First-principles data

Formula, Symmetry, Case, Functional, Remark, Result
hexagonal Xe (xenon), P6₃/mmc, -, rVV10, -, lowest zone-centre optic mode frequency (negative when imaginary) 24.68 cm^-1
orthorhombic Cu₂HgSe₂SiTe₂, Fmm2, -, r2SCAN+rVV10, doubtful: the gap is so narrow that the bands may be crossed or inverted, computed minimum direct band gap 0.256 eV
hexagonal GeMoPd, P6̄2m, -, HSE06, doubtful: it includes the strain energy of another functional's geometry, formation energy per atom -0.16 eV/atom
tetragonal Al₄RhSi₂Sr, P4/mmm, -, HSE12s, -, atomic volume 18.2 Å3/atom
hexagonal Sc₂Se, P6₃/mmc, -, PET-MAD-S 1.6 (machine-learned potential), -, atomic volume 22.8 Å3/atom
cubic CuIn₄, Pm3̄m, -, HSE06, doubtful: it includes the strain energy of another functional's geometry, formation energy per atom 0.13 eV/atom
trigonal ordered GaTe₀.₇₅Se₀.₂₅, P3m1, pressurized to 6 GPa, r2SCAN+D3(BJ), -, ΔV/V0 -13.14 %
orthorhombic AlAu₂Cu, Cmmm, -, PET-OMat-S (machine-learned potential), without LO-TO splitting, highest Γ-point phonon frequency 210 cm^-1
tetragonal IrO₂ (iridium oxide), P4₂/mnm, uniaxial strain ∥ [100]: -2%, HSE06, -, lowest zone-centre optic mode frequency (negative when imaginary) 191.4 cm^-1
tetragonal Al₂Co, I4/mmm, -, r²SCAN, -, calculated density 5.000 g/cc; mean NN distance 2.476 Å; cell length a 3.002 Å; c-axis length 8.322 Å; average Co-site bond length (14 nearest neighbors) 2.685 Å
orthorhombic Ba₂O₇Ta₂, Imma, applied [001]–[010] shear of +3.6%, r²SCAN, -, ΔE vs. the undeformed cell 6.026 meV/atom; τ 3.616 GPa
orthorhombic ordered Sc₀.₂₅Ga₀.₂₅Al₀.₅N, Cmmm, uniaxial strain ∥ [100]: +0.75%, GGA-PBEsol, -, lowest zone-centre optic mode frequency (negative when imaginary) 170.2 cm^-1